## short-circuited CoSi₂(001)/Hf₀.₅Zr₀.₅O₂(001)/CoSi₂(001) capacitor with a ferroelectric Pca2_1 film and Si-terminated electrodes, 8 cation planes thick, ordered alloy, fluorite-type CoSi2 strained to fit the film, abrupt single-domain model, polarization counted from cubic fluorite, with 1/2 F added for each outermost cation at its top interface, polarized toward the top interface, planes counted from the interface that the polarization points away from
r2SCAN+rVV10 results
remark: not checked against measurements; the electrode is strained by up to 5.1%
out-of-plane polar cation-anion offset in cation plane 2: 0.29 Å
out-of-plane polar cation-anion offset in cation plane 3: 0.29 Å
out-of-plane polar cation-anion offset in cation plane 4: 0.29 Å
out-of-plane polar cation-anion offset in cation plane 5: 0.29 Å
out-of-plane polar cation-anion offset in cation plane 6: 0.30 Å
out-of-plane polar cation-anion offset in cation plane 7: 0.30 Å